First-principles data

r²SCANh gives Cd3Zn3Se2Te4 (P3m1, No. 156) a calculated largest energy gap near the Fermi level of 1.209 eV and a calculated HOMO-LUMO gap of 1.209 eV.

PET-OMAD-S (machine-learned potential) gives Sc2AgAuAl2 (P3, No. 143) a polycrystalline shear modulus in the Voigt-Reuss-Hill approximation of 39.52 GPa, a Young's modulus (Voigt–Reuss–Hill average) of 104.5 GPa, a highest zone-center phonon frequency of the computed cell of 291.9 cm^-1, a Hill-averaged Poisson ratio of 0.322, a longitudinal acoustic velocity (polycrystalline average) of 4.686 km/s and a transverse elastic wave velocity in the polycrystal of 2.403 km/s.

HSE06 predicts that the (10-10) surface of Sc4AgZn2Al (R-3m, No. 166) (4.1 Å film) has a WF of 3.52 eV.

PBEsol gives a neutral Ti antisite on the Sc site in ScTi2Al4 (I4/mmm, No. 139) (28-atom cell, from the pure elements) a defect formation energy of 0.69 eV.

r²SCAN gives the (11-20) surface of Ti2NSb (P63/mmc) (8.0 Å film) a WF of 3.92 eV.

r²SCAN gives Cs4PtO4 (I4/m) a formation energy of -1.18 eV/atom.

r²SCAN+D3(BJ)-ATM gives Zr-site Ta (next to 1 B and 5 N) in Zr5BN4 (I4/m, No. 87) (1 in 15) an average DOS within approximately ±0.4 eV of the Fermi level of 0.281 states/eV per atom.

r²SCAN+rVV10 predicts that Sb-site Bi in Mn2Pd4SnSb (R-3m, No. 166) (1 in 4) has an average DOS within approximately ±0.4 eV of the Fermi level of 0.382 states/eV per atom, a spin polarization ratio near the Fermi energy of -7.88 %, a net μ_spin per cell of 35.66 μ_B and a largest local magnetic moment (spin contribution) of 4.328 μ_B.

r²SCAN gives Rb2Pt4Se3S3 (P1) a ΔE_mix vs. R-3m RbPt2Se3 and R-3m RbPt2S3 of 3.357 meV atom⁻¹.

HSE06 predicts that the (001) surface of CuPdBiSe3 (P2_12_12_1, No. 19) (20.0 Å film) has an average nearest-neighbour interatomic distance of 2.460 angstrom, a z_max − z_min of the slab's atomic positions of 18.19 angstrom and a smallest interatomic separation of 2.335 angstrom.

PBEsol+D3(BJ) predicts that the (100) surface of Cu2InAlTe4 (I-4, No. 82) (12.2 Å film) has an ionization energy of 4.72 eV.

SOGGA predicts that Cu3ZnAl2 (Imma, No. 74) has an average DOS within approximately ±0.4 eV of the Fermi level of 0.189 states/eV per atom.

PBEsol predicts that MnCo2As2 (P-3m1, No. 164) has an average DOS within approximately ±0.4 eV of the Fermi level of 0.847 states/eV per atom, a spin polarization ratio near the Fermi energy of 8.31 % and a largest local magnetic moment (spin contribution) of 2.565 μ_B.

HISS gives the (010) surface of Hf2RuSi2 (C2/m, No. 12) (6.0 Å film) an average DOS within approximately ±0.2 eV of the Fermi level of 0.482 states/eV per atom.

vdW-DF-cx predicts that the (001) surface of AuAg (Pmma, No. 51) (20.0 Å film) (remark: doubtful: it includes the strain energy of another functional's geometry) has a surface energy of 1.40 J m⁻².

PBEsol+DMFT gives O-site P (site 4 of 8) in ordered Hf0.75Ti0.25O2 (Pm, No. 6) (1 in 32) a largest lasting magnetic moment of any d shell in the paramagnetic regime of 0.424 μ_B and a highest instantaneous on-site magnetic moment of the d electrons of 1.242 μ_B.

PBEsol gives the (100) surface of MgPbSe2 (C2/m, No. 12) (10.1 Å film) a calculated energy band gap of 0.15 eV.

PBEsol predicts that the (100) surface of Ni7In3 (C2/m) (13.0 Å film) has a surface energy of 1.58 J m⁻².

HSE06+D3(BJ) predicts that a neutral Nb interstitial in Hf2Zr2NbS10 (P-3m1) (45-atom cell) has an average DOS within approximately ±0.4 eV of the Fermi level of 0.302 states/eV per atom.

r²SCAN gives a neutral Cd vacancy (site 1 of 4) in Cd4Hg2S3Te3 (P1) (24-atom cell) an average outward relaxation of the first-neighbor shell around the defect of -0.271 angstrom and a maximum host-atom displacement of 0.383 angstrom.

OFR2 gives a two-dimensional structure of WReTe4 (P-1, No. 2) (2 layers) a WF of 4.39 eV.

EAM (force field) predicts that Co2Ni3Pt5Cu6 (P1) has an average volume per atom of 12.4 Å³/atom.

HSE06 predicts that a neutral Ti-site vacancy (15-fold site) in Ti5CuSb2 (C2/c, No. 15) (32-atom cell, from the pure elements) (remark: doubtful: it includes the strain energy of another functional's geometry) has a defect formation energy of 2.20 eV.

r²SCAN gives a neutral Sn-site vacancy in ZnAl2SnN4 (Pm, No. 6) (32-atom cell) a net μ_spin per cell of 4 μ_B and a largest local magnetic moment (spin contribution) of 0.872 μ_B.